Computed values

Sr2MnTeO6 (space group Fm-3m) was studied in DFT-r2SCAN (remark: not the ground state), where its formation energy from the elements equals -2.31 eV atom⁻¹. Within DFT-HSE06, Ag₂InTa (space group F4̄3m) (remark: doubtful: it includes the strain energy of another functional's geometry) is found to have a formation energy from the elements of 0.45 eV atom⁻¹. Within WC, HfLi₂O₃ (space group Cmmm) is found to have a formation energy from the elements of -2.95 eV atom⁻¹. Experiment gives HfLi2O3 (monoclinic, C2/c) a formation enthalpy of -1774 kJ/mol (298 K). RhTaTi₂ (space group P4/mmm) was studied in rev-vdW-DF2, where its formation energy from the elements equals -0.44 eV atom⁻¹. PdAl2 (space group Fm-3m) was studied in RPA@r2SCAN, where its formation energy from the elements equals -0.63 eV atom⁻¹. FeIrP₂Sr (space group I4̄m2) was studied in DFT-r2SCAN, where its formation energy from the elements equals -0.84 eV atom⁻¹. Ag₅Ba₂BiSSe₅ (space group Cm) was studied in DFT-HSE06 (remark: doubtful: it includes the strain energy of another functional's geometry), where its formation energy from the elements equals -0.84 eV atom⁻¹. Within DFT-r2SCAN, Cl₆Rb₂S (space group Fm3̄m) is found to have a formation energy from the elements of -1.20 eV atom⁻¹. Within DFT-PBEsol, ordered Ba₀.₅Sr₀.₅Zn (space group P4/mmm) is found to have a formation energy from the elements of -0.14 eV atom⁻¹. Within rev-vdW-DF2, CsH₆IrSr (space group F4̄3m) is found to have a formation energy from the elements of -0.44 eV atom⁻¹. Ag₂Ti (space group P4/nmm) was studied in DFT (LDA), where its formation energy from the elements equals -0.05 eV atom⁻¹. Sn6S5Te (space group C2/m) was studied in DFT-HSE06 (remark: doubtful: it includes the strain energy of another functional's geometry), where its formation energy from the elements equals -0.30 eV atom⁻¹. Within DFT-PBEsol, SnGeSi6 (space group P-42m) is found to have a formation energy from the elements of 0.07 eV atom⁻¹. F₆O₂PSb (space group P1̄) was studied in r2SCAN+rVV10, where its formation energy from the elements equals -2.51 eV atom⁻¹. ordered Al₀.₇₅In₀.₂₅O (space group Amm2) was studied in DFT-r2SCAN, where its formation energy from the elements equals -2.31 eV atom⁻¹. AlHf₂N MAX phase was studied in r2SCAN+rVV10, where its formation energy from the elements equals -1.26 eV atom⁻¹. Cu₂Ni (space group I4/mmm) was studied in BEEF-vdW, where its formation energy from the elements equals 0.02 eV atom⁻¹. BCHfZr₂ (space group C2/c) was studied in vdW-DF3-opt1, where its formation energy from the elements equals -0.60 eV atom⁻¹. AgCaPt₄ (space group F4̄3m) was studied in DFT-r2SCAN, where its formation energy from the elements equals -0.60 eV atom⁻¹. LaAuZnSb2 (space group P3m1) was studied in vdW-DF3-opt2, where its formation energy from the elements equals -0.56 eV atom⁻¹. LaPd₄Zn₂ (space group I4/mmm) was studied in DFT (LDA), where its formation energy from the elements equals -0.62 eV atom⁻¹. PtV₈ (space group I4/mmm) was studied in vdW-DF-C09 (remark: doubtful: it includes the strain energy of another functional's geometry), where its formation energy from the elements equals -0.21 eV atom⁻¹. Within DFT-r2SCAN, ordered Cd₀.₄Hg₀.₆Se (space group R3m) is found to have a formation energy from the elements of -0.46 eV atom⁻¹. Within DFT-PBEsol, ordered PbS₀.₂₅Se₀.₇₅ (space group R3̄m) is found to have a formation energy from the elements of -0.54 eV atom⁻¹.